Compound, Symmetry, System, Functional, Remark, Result, experiment
high quartz (SiO2), -, biaxially strained by +0.8% in the (10-10) plane, DFT-PBE, doubtful, hole mass (harmonic mean over directions) 2.815 m_e, -
GaInN2, Cm, -, DFT-PBE, doubtful: the gap is so narrow that the bands may be inverted, hole mass (harmonic mean over directions) 0.089 m_e, -
BaZnPF, P4/nmm, -, PBE+D3, -, hole mass (harmonic mean over directions) 0.476 m_e, -
Mg3Al2S6, R3, -, DFT-PBE, -, hole mass (harmonic mean over directions) 2.078 m_e, -
α-CsSnBr3, -, biaxially strained by +1.6% in the (001) plane, DFT-PBEsol, -, "hole mass (harmonic mean over directions) 0.042 m_e; mean in-plane stress, positive in tension 0.844 GPa", -
HfGeO4, I-4m2, -, MS2, -, hole mass (harmonic mean over directions) 3.485 m_e, -
GaAl3O6, R3, +2% [0001] uniaxial strain, PBE+D3(BJ), doubtful, hole mass (harmonic mean over directions) 1.929 m_e, -
rhombohedral LaAlO3, R-3c, -, DFT-PBEsol, doubtful, hole mass (harmonic mean over directions) 1.624 m_e, -
Zn4SiGe3N8, P1, -, PBE+D3(BJ), -, hole mass (harmonic mean over directions) 1.231 m_e, -
TiMoN2O2, C2/m, biaxially strained by -1% in the (010) plane, DFT-PBE, doubtful, hole mass (harmonic mean over directions) 1.826 m_e, -
alpha-NaAlO2, R-3m, -, DFT-PBE, doubtful, hole mass (harmonic mean over directions) 2.314 m_e, -
sinoite (Si2N2O), -, -, DFT-PBE, -, hole mass (harmonic mean over directions) 2.304 m_e, -
AlVO4, Cmmm, -, DFT-PBE, doubtful: the gap is so narrow that the bands may be inverted, hole mass (harmonic mean over directions) 1.822 m_e, -
Zn2GeSiN4, Pc, biaxially strained by -1.5% in the (010) plane, revPBE+D3(BJ), -, hole mass (harmonic mean over directions) 1.073 m_e, -
ScLuTa2O8, Imm2, -, DFT (LDA), -, hole mass (harmonic mean over directions) 2.525 m_e, -
ZnSiN2, R-3m, +1.8% [0001]/[11-20] shear strain, DFT (r2SCAN), doubtful, hole mass (harmonic mean over directions) 0.661 m_e, -
GeSi5C6, P3m1, +3% [11-20] uniaxial strain, DFT-PBE, -, hole mass (harmonic mean over directions) 0.588 m_e, -
2H-SiC, -, +1.5% [1-100]/[0001] shear strain, DFT-PBEsol, -, hole mass (harmonic mean over directions) 0.706 m_e; energy relative to the unstrained cell 1.090 meV/atom; shear stress 2.248 GPa, "unstrained SiC (alpha, wurtzite, P63mc): hole mass = 1 m_e (300 K)"
SiPCl, P1, -0.8% uniaxial strain along [001], GLLB-SC, -, hole mass (harmonic mean over directions) 0.515 m_e, -
SnGe2SiO8, Pm, -1.5% [010] uniaxial strain, rSCAN, -, hole mass (harmonic mean over directions) 1.388 m_e, -
Al5BN6, R3, biaxially strained by -0.5% in the (0001) plane, DFT-PBEsol, -, "hole mass (harmonic mean over directions) 0.679 m_e; energy relative to the unstrained cell 0.788 meV/atom; mean in-plane stress, positive in tension -2.511 GPa", -
SrBrI, -, freestanding sheet, PBE+D3(BJ), -, hole mass (harmonic mean over directions) 0.886 m_e, -
KLaHf2O6, P4/mmm, -, DFT-PBE, doubtful, hole mass (harmonic mean over directions) 1.627 m_e, -
HfTiS4, P-3m1, +2.4% [0001] uniaxial strain, PBE+D3(BJ), doubtful: the gap is so narrow that the bands may be inverted, hole mass (harmonic mean over directions) 0.281 m_e, -